crystal; space group; theory; work function φ [eV]
tetragonal Pd₂TiO₆(110) surface; P4₂/mnm; DFT (r2SCAN); 7.33